Q: What does HLE17 give for EuCoO3 (space group Pnma)?
A: The density of states within about 0.4 eV of the Fermi level is 0.808 states/eV per atom, the spin polarisation near the Fermi level is 74.83 % and the largest spin moment on one atom is 6.218 μB.

Q: What does v2-sregTM give for a neutral hydrogen interstitial defect in La2Pt2Au (space group P4/mbm) (30-site supercell)?
A: The density of states within about 0.4 eV of the Fermi level is 0.517 states/eV per atom.

Task: estimate the HSE03 result for a nickel-on-copper substitution in AgCuIn4 (space group Fmmm) (1 out of 4).
Answer: density of states within about 0.4 eV of the Fermi level 0.347 states/eV per atom

Task: estimate the AM05 result for Mo3Ir (space group Pm-3n).
Answer: density of states within about 0.4 eV of the Fermi level 1.036 states/eV per atom

Task: estimate the r2SCAN+D3(BJ)-ATM result for Mo substituting for Ti in LaTiAlGe2 (space group I-4m2) (1 in 5).
Answer: density of states within about 0.4 eV of the Fermi level 0.687 states/eV per atom

Task: estimate the HISS result for a neutral zinc-on-lanthanum antisite in LaAg2Zn (space group R-3m) (32-site supercell).
Answer: density of states within about 0.4 eV of the Fermi level 0.478 states/eV per atom

Q: What does hybrid DFT (HSE06) give for Y3PdZn2 (space group P4/mmm)?
A: The density of states within about 0.4 eV of the Fermi level is 0.553 states/eV per atom.

Task: estimate the r2SCAN+SOC result for a neutral boron interstitial defect in La2Nb2O5S2 (space group I4/mmm) (33-site supercell).
Answer: density of states within about 0.4 eV of the Fermi level 0.098 states/eV per atom

Task: estimate the hybrid DFT (HSE06) result for a lead-on-antimony substitution in SrPdSb (space group P6_3/mmc) (1 out of 8).
Answer: density of states within about 0.4 eV of the Fermi level 0.476 states/eV per atom

Task: estimate the r2SCAN+D3(BJ) result for MoVS2Se2 (space group P-6m2).
Answer: density of states within about 0.4 eV of the Fermi level 0.302 states/eV per atom, spin polarisation near the Fermi level -25.36 % and largest spin moment on one atom 1.040 μB

Q: What does DFT (LDA) give for a neutral Sb vacancy in Au5AgSb (space group P4/mmm) (28-atom cell)?
A: The density of states within about 0.4 eV of the Fermi level is 0.363 states/eV per atom.

Task: estimate the r2SCAN+rVV10+SOC result for a thallium-on-indium substitution in Ti5In2N3 (space group R-3m) (1 out of 8).
Answer: density of states within about 0.4 eV of the Fermi level 0.513 states/eV per atom

Q: What does hybrid DFT (HSE06) give for InGeGaTe3 (space group P3m1)?
A: The density of states within about 0.4 eV of the Fermi level is 0.331 states/eV per atom.

Task: estimate the r2SCAN+SOC result for a neutral vacant selenium site (next to 6 Ca) in Ca4LaSe5 (space group I4/mmm) (30-site supercell).
Answer: density of states within about 0.4 eV of the Fermi level 0.226 states/eV per atom

Task: estimate the DFT (LDA) result for an arsenic-on-germanium substitution (site 2 of 2) in Si2CGe (space group Cmm2) (12.5% As substitution).
Answer: density of states within about 0.4 eV of the Fermi level 0.092 states/eV per atom

Q: What does DFT (PBEsol) give for a neutral vacant silver site in Ti4CoAg (space group P4/mmm) (24-site supercell)?
A: The density of states within about 0.4 eV of the Fermi level is 0.807 states/eV per atom, the spin polarisation near the Fermi level is 0.69 %, the net spin moment of the cell is 1.615 μB and the largest spin moment on one atom is 0.487 μB.